Simulation summary

Crystal, System, Theory, Remark, Distance of the departing oxygen atom from the attacked silicon atom [angstrom], Internuclear distance r between the attacked silicon and the bromine of the attacking molecule [angstrom], d(Br_molecule–H_transferred) [angstrom], O···H distance (leaving atom to transferred atom) [angstrom]
amorphous SiO₂ with one OH group per six Si atoms (Si₃₆O₇₅H₆ model), "reaction Si-OH + HBr → Si-Br + H2O of one molecule with one Si-OH bond, at one 1.61 Å bond picked for a low transition state, with the attacked Si bonded to 4 O, and the leaving O to 1 H and 1 Si at an angle of 125° to the bond, with the molecule beside it, before it reacts", r²SCAN+rVV10, the glass is a bond-switching model, 1.63, 4.46, 1.44, 1.97